Simulation summary

1. VNb2GeSi5 in I4mm, at p = 3 GPa: r2SCAN near-Fermi-level density of states (DOS, window half-width ≈ 0.2 eV) 0.321 states/eV per atom
2. 2H-gold: PBE near-Fermi-level density of states (DOS, window half-width ≈ 0.2 eV) 0.296 states/eV per atom, average Fermi velocity 13.02 10⁵ m/s
3. Ga2SeS, sheet, +1% uniaxial strain along a shortest lattice vector: PW91 effective mass of electrons 0.19 m_e
4. KBiHf2O6 in Amm2, initial space group Cm: r2SCAN (remark: doubtful: it includes the strain energy of another functional's geometry) formation enthalpy -2.97 eV atom⁻¹
5. TaRu2 in Fd-3m: PET-OMAD-S (machine-learned potential) mean atomic volume 15.1 Å³ per atom
6. ordered Ga0.2Al0.8Sb in R3m, +0.75% biaxial strain parallel to (0001): PBE orientationally averaged effective hole mass (harmonic average) 0.110 m_e, energy relative to the unstrained structure 1.113 meV/atom, mean in-plane stress σ∥ (positive = tensile) 0.797 GPa
7. ScInGa2O6 in R3: MACE-MPA-0 (machine-learned potential) Hill shear modulus 72.64 GPa, Hill-averaged Young's modulus 191.6 GPa, C11 295.3 GPa, C12 144.6 GPa, C13 109.4 GPa, C33 273.1 GPa
8. hafnium carbide in Fm-3m, same cell size and shape as TaC: optB88-vdW (remark: without LO-TO splitting) maximum zone-center phonon frequency (no LO-TO splitting) 512 cm^-1
9. Pb3SiSe in P3m1: PET-OMat-S (machine-learned potential) C44 7.18 GPa
10. Cs2NaCrF6 in Fm-3m: PBE+U calculated band gap Eg 4.96 eV
11. Ga2NP in R-3m: PBE calculated band gap Eg 0.00 eV
12. TaNb2C3 in Immm: PBE formation enthalpy -0.63 eV atom⁻¹
13. Ga7CCl12 in R-3, at p = 2 GPa: PBE calculated band gap Eg 0.00 eV
14. Si3H in P-3m1: GW (G0W0 from PBEsol) calculated lowest direct bandgap 2.041 eV
15. MgBr2 in R-3m: PET-MAD-S 1.6+D3(BJ) (machine-learned potential) mean atomic volume 26.5 Å³ per atom
16. GeSi2C3 in P63mc, on the lattice of TiSi2C3: PBEsol lowest zone-centre optic mode frequency (negative when imaginary) 102.5 cm^-1, orientationally averaged electronic relative permittivity εr,∞ 7.581, polarization-averaged long-wavelength refractive index 2.753, Δn (ne − no) 0.091
17. Mn2OS in P-6m2, at p = 10 GPa: PBEsol net spin moment 1.17 μ_B/atom
18. CoCd2TeO6 in Fm-3m: PBE (remark: doubtful) ⟨dNN⟩ 2.125 Å
19. K2NaCl3 in P-3m1, +1.2% biaxial strain parallel to (0001): PBE out-of-plane strain normal to (0001) -1.072 %
20. InAsS2 in P-6m2: SevenNet-l3i5 (machine-learned potential) mean atomic volume 23.9 Å³ per atom
21. FeI2, sheet: PBEsol net spin moment 1.33 μ_B/atom
22. RuCo in Pm: vdW-DF net spin moment 0.41 μ_B/atom
23. zinc-blende cadmium telluride in F-43m, uniaxial strain ε = -1% along [001]: SCAN energy relative to the unstrained structure 0.323 meV/atom, σ (uniaxial, tension positive) -0.246 GPa
24. BiFeO3 in R3m: PET-OMat-S (machine-learned potential) energy difference ΔE with respect to the R3c phase 36.21 meV/atom